compound; space group; system; method; closest gold–arsenic distance, charge state 0 [Å]; gold displacement from the lattice site in the 0 charge state [Å]
luzonite Ga3AlAs4; P-43m; Au on Ga's site, an ordered alloy; DD-RSH-CAM; 2.51; 0.01